| crystal | symmetry | case | functional | work function Φ [eV] | lab value |
|---|---|---|---|---|---|
| AgInTi₄ | P4/mmm | (110)-oriented surface | r²SCAN | 3.97 | - |
| B₂GdRu₃ | P6/mmm | (213̄1)-oriented surface | r²SCAN | 3.87 | - |
| Fe₅Sn | Cmmm | (010)-oriented surface | r2SCAN+rVV10 | 4.53 | - |
| fluorite-type PtSn2 | Fm-3m | (110) surface | r²SCAN | 4.52 | - |
| Ni₄ZnZr | F4̄3m | (100)-oriented surface, without spin polarization | r²SCAN | 4.70 | - |
| GaMg₂Pt | P6₃/mmc | (101̄2)-oriented surface | r²SCAN | 3.81 | - |
| CaIrO3 | Pnma | (121) surface | r²SCAN | 5.07 | - |
| In₂LiRu | Fm3̄m | (110)-oriented surface | r2SCAN+rVV10 | 4.31 | - |
| WGe₂ (tungsten digermanide) | I4/mmm | (103)-oriented surface | r²SCAN | 4.45 | - |
| La₃P₄Rh₄ | Immm | (103)-oriented surface | r²SCAN | 2.92 | - |
| NiPtSi₂ | P2₁/m | (001)-oriented surface, without spin polarization | r²SCAN | 4.79 | - |
| N₆Sc₈Zr | R3̄ | (21̄1̄3)-oriented surface | r²SCAN | 3.00 | - |
| AsCo₂Ge | P2₁/c | (010)-oriented surface, without spin polarization | PBEsol | 4.71 | - |
| AgCu₂S₄Sb | I4̄2m | (102)-oriented surface | r2SCAN+rVV10 | 5.60 | - |
| Na₂PPd₆ | Fm3̄m | (110)-oriented surface | r²SCAN | 4.19 | - |
| Al₂Ni₅Zn | Pbam | (201)-oriented surface, without spin polarization | r2SCAN+rVV10 | 4.95 | - |
| BiIn2Te3 | Immm | (010) surface | r2SCAN+rVV10 | 4.31 | - |
| MnCo | Pm-3m | (110) surface | r²SCAN | 4.35 | - |
| B20 manganese silicide | P2₁3 | (201)-oriented surface | r²SCAN | 4.45 | - |
| CrB-type HfAl | Cmcm | (130) surface | r²SCAN | 4.21 | - |
| Ge₂Ir₂Th | P4/nmm | (101)-oriented surface | r²SCAN | 3.59 | - |
| Ca₂GeRh₃ | R3̄m | (0001)-oriented surface | r²SCAN | 2.68 | - |
| Te₅Tm | Cmcm | (010)-oriented surface | r2SCAN+rVV10 | 5.34 | - |
| hcp titanium | - | (101̄3)-oriented surface | r²SCAN | 3.51 | Ti (P63/mmc): work function = 4.1 eV (polycrystal, preferred literature value) |
| CPt₂Y₆ | P2₁/c | (103̄)-oriented surface | r²SCAN | 3.14 | - |
| ThPd5Ag2 | I4/mmm | (112) surface | r2SCAN+rVV10 | 4.06 | - |
| AlB₂Fe₂ MAB phase | - | (111)-oriented surface | r²SCAN | 4.87 | - |
| V6C2N | P-31m | (0001) surface | r²SCAN | 4.84 | - |
| MgRu₆Zr₅ | P3̄m1 | (112̄0)-oriented surface | r²SCAN | 4.18 | - |
| Bi₃Ni₂ | R3̄c | (0001)-oriented surface, without spin polarization | r2SCAN+rVV10 | 4.23 | - |
| Ge₄HfSc | Amm2 | (100)-oriented surface | r²SCAN | 4.47 | - |
| Ni₄ScSn | F4̄3m | (110)-oriented surface, without spin polarization | r²SCAN | 4.19 | - |